DFT results

PbGe6Se3Te4 in R3m by DFT-HSE06 => computed minimum direct band gap 0.846 eV
barium iron tantalate in P4/mmm, biaxially strained by +0.8% in the (001) plane by PET-OMat-S (machine-learned potential) (remark: not the ground state) => cell volume per atom 14.0 A^3/atom
Ti6C3S2 in C2/m, biaxially strained by +2% in the (100) plane by DFT-HSE06 => cell volume per atom 13.3 A^3/atom
Hg4P2BrCl in I-4 by DFT-HSE06 => computed band-gap energy 1.58 eV
D03 triiron aluminide, biaxially strained by +1% in the (111) plane by DFT (LDA) => magnetization M 1.26 μ_B/atom [experiment: unstrained Fe3Al (Fm-3m): saturation moment per atom 1.3 μB]
Ga4Ta2Sc in I4/mmm by vdW-DF-cx (remark: doubtful: it includes the strain energy of another functional's geometry) => ΔE_f -0.37 eV/atom
RhRbS2 in R3m by BEEF-vdW => compression modulus 60 GPa
ZnPb2Ge2O7 in P-421m, under an applied pressure of 9 GPa by DFT-PBEsol => 50th-percentile optical transition energy 7.150 eV
CuPt8 in I4/mmm by AM05 => electronic DOS in a window of about ±0.2 eV centered on the Fermi energy 1.323 states/eV per atom
TiRh4Zn2Ge in P4/mmm, -1% biaxial strain in the (001) plane by DFT (LDA) => electronic DOS in a window of about ±0.2 eV centered on the Fermi energy 0.281 states/eV per atom
Ga2CuNiZn4 in P4/mmm by DFT-r2SCAN => cell volume per atom 13.9 A^3/atom
ZnCa in Pnma by HISS => electronic DOS in a window of about ±0.2 eV centered on the Fermi energy 0.530 states/eV per atom